An O atom (bonded to C, and to 3 La of the surface) of intact adsorbed Mo(CO)6 on pristine hexagonal La$_{2}$O$_{3}$(0001) (adsorbate coverage of 0.83 per nm²) was studied in r2SCAN ΔSCF on r2SCAN+rVV10 geometries (remark: not checked against measurements; a bond of the surface opens), where its initial-state part of the O 1s shift (relative to O bonded to C in gaseous hexacarbonylmolybdenum) equals -2.83 eV. As on Si's site next to interstitial H in 4H-SiC (space group P63mc) (on the hexagonal site of Si, net spin 0 μB at charge +2 and 1 μB at charge +1, in a metastable form at charge +1) was studied in HSE06 hybrid DFT (remark: one charge is never the lowest (negative U); the pair isn't bound at some charges; one vibration describes it poorly; from an extrapolated curve; such barriers missed their lab check, and real ones can be far lower), where its ΔE$_{b}$ for electron capture, q = +2 (classical, from potential energy curves along the configuration coordinate) equals 0.03 eV, its non-radiative electron-capture barrier by Marcus theory, starting from charge state +2 equals 0.09 eV and its Marcus barrier for hole capture in charge state +1 equals 0.00 eV. Within RPBE//rev-vdW-DF2, the reaction AlH(CH3)2* → Al(CH3)2* + H* on Al-terminated Al3Ti(110) precovered with 17.9 Ti per nm² (1.4 nm² cell) (remark: the surface itself rearranges; the program warned about an electronic state; no saddle, as the path falls straight to the products; a reactant or product has no intact minimum) is found to have a highest energy on the proposed pathway, relative to the vapor-phase reactant of -2.95 eV. The etch reaction MgF2(s) + en(g) → MgF2(en)(g) (en = ethylenediamine) of bulk solid phase of MgF$_{2}$ (space group P42/mnm) was studied in RPBE//r2SCAN+rVV10 (remark: only r2SCAN+rVV10 has a lab check's verdict), where its ΔE$_{overall}$ per atom removed equals 1.38 eV. Within ωB97M-V/SMD//B3LYP-D4, the first intermediate in the aqueous cleavage of the Si-O bond of Si(OH)3-OSO2OH (a cluster model of SiO2 in sulfuric acid) by HO2⁻ (keeping its O-O bond) (3 further explicit waters, etchant at 1 mol/L, associative path; at this point: adduct) is found to have a Wiberg bond index of the Si–O bond to the leaving group of 0.55, an IAO partial charge of the central Si of 1.87 e and an IAO partial charge of the leaving oxygen atom of -0.96 e. A complex of a substitutional Bi impurity and a substitutional Te impurity in diamond cubic silicon (total spin moment of 0 μB in the +1 charge state and 1 μB in the 0 charge state) was studied in r2SCAN meta-GGA (remark: it has rearranged away from the named sites; depends on the cell's size; from an extrapolated curve; such barriers missed their lab check, and real ones can be far lower), where its ΔE$_{b}$ for electron capture, q = +1 (classical, from potential energy curves along the configuration coordinate) equals 0.02 eV. Within G0W0@ωB97X-D3(BJ)//ωB97X-D3(BJ), gaseous GeMeBr (name: bromo(methyl)germanium) (remark: not checked against measurements) is found to have a binding energy of occupied level 6, counted from the highest, with levels of like energy grouped of 22.6 eV and a binding energy of occupied level 7, counted from the highest, with levels of like energy grouped of 23.8 eV. Within r2SCAN+rVV10, a surface Ta atom (bonded to H and 10 Ta, and to Si of the adsorbate; level with the adsorbate-free surface's top heavy atom; one of 2 alike) beside the adsorbed product of the step SiH3* → SiH2* + H* (earlier: SiH4 dissociates at its bond to H) on bare Ta(110) (coverage 0.81 per nm²) (remark: the product may have lower forms) is found to have a r(Ta-H) of 1.95 Å, a smallest bond length d(Ta–Ta) of 2.75 Å, a largest bonded Ta–Ta distance of 3.59 Å and a substrate–adsorbate bond distance d(Ta–Si) of 2.59 Å. Within DD-r2SCAN, a substitutional Sc impurity at the B site in zinc-blende boron arsenide (total spin moment of 1 μB in the +1 charge state and 0 μB in the 0 charge state) (remark: it has rearranged away from the named sites; from an extrapolated curve; such values missed their lab check) is found to have a Franck–Condon shift d$_{FC}$ in charge state +1, from the geometry of charge state 0 of 0.40 eV and a Huang–Rhys factor in charge state +1, starting from the geometry of charge state 0 of 24. Within CCSD(T)//ωB97X-D3(BJ), the gas-phase dissociative electron attachment e⁻ + La(NMe2)2(OH) → La(NMe2)(OH) + NMe2⁻ (remark: not checked against measurements) is found to have a thermochemical threshold at 0 K of 2.86 eV. A C atom (bonded to 3 H and C; one of 6 alike) of intact adsorbed Ga(iPr)3 on SiO$_{2}$(101) (α-cristobalite, single SiOH: 4.9 nm⁻²) (adsorbate coverage of 0.61 per nm²) was studied in PBEsol ΔSCF on r2SCAN+rVV10 geometries (remark: its lab check passed, but had no case like this), where its BE(C 1s) relative to E$_{vac}$ of the surface prior to adsorption (single-line experimental calibration) equals 289.36 eV. EtSH adsorbed on fluorinated α-Al2O3(1-102), with 8.2 terminal F and 8.2 bridging F per nm² (undissociated, 0.82 molecules/nm²) was studied in r2SCAN+rVV10 (remark: the surface is metastable, as it has a lower form; a bond of the surface opens), where its adsorbate charge state from Bader charge analysis (net charge, electron gain negative) equals 0.12 e and its adsorbate-induced shift of the vacuum level equals -1.54 eV. A Zn atom (neighbours O at 1.96, 2.00, 2.06 and 2.14 Å; H at 1.67 Å; nearest metal In at 3.00 Å; 1.67 Å from the defect) at interstitial H (charge -1; as H on metal; nearest metals Zn at 1.7 Å, In at 1.9 Å, In at 2.7 Å, In at 3.1 Å and In at 3.2 Å) in amorphous InZnO_x (In/Zn = 2/1) was studied in r2SCAN ΔSCF (remark: not checked against measurements; a learned potential made the glass; usually not the lowest form at this charge; without the cell's charged background, about 0.2 eV higher per unit of positive charge), where its ΔE$_{B}$(Zn 2p) with respect to the pristine-film Zn average equals -0.39 eV. A substitutional Er impurity at the Li site in ferroelectric lithium niobate (space group R3c) (Δμ$_{i}$ = 0 for all elements, relative to the elemental phases) was studied in rev-vdW-DF2 with HSE06 band edges (remark: the guest's 4f shell is frozen; not checked against measurements), where its formation energy for E$_{F}$ in the middle of the band gap equals -4.25 eV and its thermodynamically stable charge state at E$_{F}$ = E$_{VBM}$ + E$_{g}$/2 equals 2 e. Within r2SCAN+rVV10, the reaction Te-O + NH3 → Te-NH2 + H-O of one molecule with one Te-O bond in TeO$_{2}$ in the amorphous state (at one 1.84 Å bond picked for a low transition state, with the attacked Te bonded to 4 O, and the leaving O to 1 Te, with the molecule beside it, before it reacts) (remark: a learned potential made the glass) is found to have a distance between the attacked Te and the leaving O of 1.86 Å, a distance between the attacked Te and the N of the molecule of 2.18 Å, a d(N_molecule–H_transferred) of 1.02 Å and a d(O_leaving–H_transferred) of 2.60 Å. Ir on Si's site in β-Si3N4 (space group P63/m) (charge -1, spin 1, about Cs symmetry, nucleus: Si with 4 N at 1.66 to 1.75 Å, 3.06 Å from the atom with the most spin, mean of 2 alike) was studied in DD-PBE0 on HSE06 geometries (remark: the ground state is unsure), where its spin-up minus spin-down electron count in the atom's Voronoi cell equals 0.017 electrons. Within ωB97M-V/SMD//B3LYP-D4, Ge-Ge bond cleavage in Ge(GeH$_{3}$)(OH)F-GeH$_{3}$ (a cluster model of germanium) by HF$_{2}$⁻ in aqueous solution (extra explicit waters: 3, etchant: 1 M, mechanism: associative) (remark: this method missed its lab check) is found to have a complexation free energy at 25 °C (reactant complex minus separated reactants) of 16.8 kJ/mol, a relative Gibbs energy of intermediate 1 (adduct, 25 °C, separated reactants = 0) of 19.8 kJ/mol, a second-intermediate free energy referenced to the free reactants (bond broken, entering group bonded to the centre, 25 °C) of 114.4 kJ/mol, a G$_{rel}$ of the 3rd TS (H transfer, T = 25 °C, zero at separated reactants) of 124.6 kJ/mol and a free energy of the product complex with respect to the isolated reactants at 25 °C of -10.2 kJ/mol. a short-circuited Pt(001)/BaTiO$_{3}$(001)/Pt(001) capacitor with a tetragonal P4mm film (17 cation monolayers, BaO terminal planes, fcc Pt metal strained in-plane to the ferroelectric, atomically sharp single-domain model) was studied in self-consistent HSE06 on r2SCAN+rVV10 geometries (remark: the same calculation in HSE06 missed its lab check; a hybrid is unreliable in the metal), where its electron barrier height for polarization directed away from the interface equals 1.16 eV, its n-type Schottky barrier with polarisation pointing towards the interface equals 1.64 eV, its hole barrier height for polarization directed away from the interface equals 2.18 eV and its Φ$_{p}$ (P pointing toward the interface) equals 1.70 eV. Cleavage along the (11-20) plane of yttrium (Y) (space group P6$_{3}$/mmc) (fracture between adjacent planes of atoms initially 1.84 Å apart) was studied in RPBE on rescaled r2SCAN geometries (remark: not checked against measurements), where its relaxed work of separation W$_{sep}$ in the 1×1 surface cell (both surfaces combined) equals 1.877 J/m2, its ideal work of separation W$_{sep}$ to create two unrelaxed surfaces equals 1.938 J/m2 and its maximum traction under rigid separation (estimated at the r2SCAN peak-traction opening) equals 8.21 GPa. An ordered monolayer of the sulfonic acid C8H18O3S (R-SO3H → RSO3* + ½ H2, R = octyl) on clean Ir(111) was studied in r2SCAN+rVV10 on rev-vdW-DF2 geometries (remark: not checked against measurements; a thicker slab probably binds a little more strongly; a small difference, which magnifies errors), where its differential reaction energy per molecule from 3.93 to 4.49 molecules/nm² (negative = favorable) equals -1.9 eV and its differential reaction energy per molecule from 4.49 to 5.24 molecules/nm² (negative = favorable) equals -1.3 eV. HF$_{2}$⁻-induced Si-H bond rupture in the SiH(CH$_{3}$)$_{2}$-H cluster of hydrogen-rich SiC or SiCO in water (microsolvated by 3 additional H2O, c(etchant) = 1 mol/L, direct path without an adduct) was studied in ωB97M-V/C-PCM//B3LYP-D4 (remark: this method missed its lab check), where its complexation free energy at 25 °C (reactant complex minus separated reactants) equals 38.2 kJ/mol, its free energy barrier measured from the isolated reactants at 25 °C for forming Si–F and breaking Si–H with H transfer equals 95.4 kJ/mol and its free energy of the product complex with respect to the isolated reactants at 25 °C equals -35.8 kJ/mol. Within HSE06 hybrid DFT, a complex of a substitutional Mg impurity at the Ga site and a substitutional Zn impurity at the Ga site in wurtzite gallium nitride (space group P6$_{3}$mc) (charge -1, spin 1/2, about C1 symmetry, nucleus: Ga with 4 N at 1.92 to 1.95 Å, 1.92 Å from the atom with the most spin, mean of 2 alike) (remark: the isotropic part lacks core polarization) is found to have a ⁶⁹Ga isotropic hyperfine coupling of -90.4 MHz and an axial hyperfine coupling constant b of ⁶⁹Ga (with A∥ = a + 2b) of -1.69 MHz. A complex of a Si antisite on the Hf site and a substitutional Y impurity at the Hf site in hafnon (hafnium silicate) (charge 0, spin 1/2, about Cs symmetry, nucleus: Hf with 8 O at 2.08 to 2.29 Å, 4.13 Å from the atom with the most spin) was studied in HSE06 hybrid DFT (remark: a lower, rearranged state exists; the isotropic part lacks core polarization), where its ¹⁷⁷Hf principal hyperfine coupling constant (smallest in magnitude) equals -1.27 MHz, its intermediate-magnitude principal value of the ¹⁷⁷Hf hyperfine tensor equals -1.67 MHz and its largest-magnitude principal value of the ¹⁷⁷Hf hyperfine tensor equals -1.78 MHz. the gas-phase abstraction Sc(Me-amd)3 + OH → Sc(CH3NC(CH2)NCH3)(Me-amd)2 + H2O (Me-amd: N,N'-dimethylacetamidinate) was studied in transition-state theory with Eckart tunneling on r2SCAN-D4//ωB97X-D3(BJ) (remark: not checked against measurements; overstated, as the saddle lies below the reactants), where its decadic logarithm of the reaction rate constant in cm³ per molecule per second at 100 °C in the high-pressure limit equals -9.3, its decadic logarithm of the reaction rate constant in cm³ per molecule per second at 200 °C in the high-pressure limit equals -9.8, its decadic logarithm of the reaction rate constant in cm³ per molecule per second at 300 °C in the high-pressure limit equals -10.4 and its decadic logarithm of the reaction rate constant in cm³ per molecule per second at 400 °C in the high-pressure limit equals -10.8. Within LAK on r2SCAN geometries, an O atom (bonded to 1 In and 2 Ga; 3.00 Å from the defect) at an O vacancy holding one H (charge -1; as H on metal; the missing O was bonded to 1 In, 1 Ga and 1 Zn; nearest metals Ga at 1.6 Å, In at 1.9 Å, Zn at 1.9 Å, Ga at 3.2 Å and In at 3.5 Å) in InGaZnO$_{4}$ (amorphous, quench rate = 3 K/ps) (remark: such values missed their lab check; a learned potential made the glass; metals trap two of the electrons, and in HSE06 such forms are almost never as stable as charge +1; includes a lasting rearrangement of the glass) is found to have a ¹⁷O quadrupole coupling constant (C_Q) of 5.12 MHz. A substitutional Tc impurity in cubic diamond (carbon) (charge 0, spin 1/2, about D2d symmetry, nucleus: C with 3 C at 1.50 to 1.51 Å and 1 Tc at 1.83 Å, 1.83 Å from the atom with the most spin, mean of 4 alike) was studied in r2SCAN on HSE06 geometries, where its spin-up minus spin-down electron count in the atom's Voronoi cell equals 0.011 electrons. One H2 molecule in amorphous GeO2 (at one cell's lowest site, centred 3.03 Å from the nearest atom of the undisturbed glass, closest contact H to O 2.83 Å) was studied in r2SCAN on r2SCAN+rVV10 geometries (remark: not checked against measurements; a learned potential made the glass), where its gas insertion energy E$_{ins}$ (w.r.t. the free gas, negative for binding) equals -0.04 eV. A Ga atom (bonded to 4 O; 3.55 Å from the defect) at interstitial H (charge +1; as a hydroxyl; nearest metals Ga at 2.3 Å, In at 2.6 Å, Ga at 2.7 Å, In at 2.9 Å and In at 2.9 Å) in amorphous InGaO_x (In/Ga = 1/5) was studied in LAK on r2SCAN geometries (remark: such values missed their lab check; a learned potential made the glass), where its ⁷¹Ga quadrupole coupling constant (C_Q) equals 32.9 MHz. Within r2SCAN meta-GGA, Zr on Y's site next to Zr on Y's site in cubic Y2O3 (space group Ia-3) (in its lowest form at each charge) (remark: the pair may not be bound; not checked against measurements) is found to have a V$_{rel}$ (q = +2, E$_{F}$ = VBM) of -13.6 Å³, a relaxation volume at charge +2, Fermi level at the bottom of the conduction band of -4.9 Å³, a min. slope of formation energy vs. (001) biaxial tensile strain across orientational variants of the defect, q = +2, E$_{F}$ = VBM of 120 meV/%, an upper bound over defect orientations of the formation energy change per unit tensile biaxial strain in the (001) plane, charge +2, Fermi level at VBM of 129 meV/%, a lowest slope of formation energy vs. tensile strain among defect orientations, uniaxial stress along [110], charge +2, Fermi level at the valence band maximum of 34 meV/% and a max ∂E$_{form}$/∂ε for [110] uniaxial stress, tension positive, maximum taken over orientations, charge state q = +2, ε$_{F}$ = VBM of 62 meV/%. Within LAK on r2SCAN geometries, an O atom (bonded to 2 In and 2 Zn; 3.79 Å from the defect) at an O vacancy with one H 3.4 Å away (charge -1; as H on metal; the missing O was bonded to 3 In and 1 Zn; the metals nearest to the vacant site are Zn at 1.6 Å, In at 1.9 Å, In at 1.9 Å, In at 2.8 Å and In at 3.4 Å) in amorphous InZnO_x (In/Zn = 1/1) (remark: such values missed their lab check; a learned potential made the glass; it may ionize in a larger cell; metals trap two of the electrons, and in HSE06 such forms are almost never as stable as charge +1) is found to have a ¹⁷O quadrupole coupling constant (C_Q) of 4.39 MHz. The Al-H pair (Al on Rh's site and interstitial H) in Rh (space group Fm-3m) (108-site supercell) was studied in r2SCAN meta-GGA (remark: not checked against measurements; only an order of magnitude, with no vibrational entropy), where its log₁₀ K$_{pair}$ at 100 °C (dilute-limit equilibrium ratio of pair concentration to the product of isolated-solute concentrations, all per host atom) equals 1.9 and its log₁₀ K$_{pair}$ at 400 °C (dilute-limit equilibrium ratio of pair concentration to the product of isolated-solute concentrations, all per host atom) equals 1.7. An O atom (bonded to 2 Ga and 1 Zn; 3.42 Å from the defect) at an O vacancy (charge +2; the missing O was bonded to 2 Ga and 1 Zn; nearest metals Ga at 3.0 Å, Zn at 3.0 Å, Ga at 3.0 Å, Ga at 3.0 Å and Ga at 3.7 Å) in amorphous Ga-Zn oxide (Ga:Zn = 1:1) was studied in HSE06 on r2SCAN geometries (remark: such values missed their lab check; a learned potential made the glass; includes a lasting rearrangement of the glass), where its ¹⁷O quadrupole coupling constant (C_Q) equals 6.75 MHz.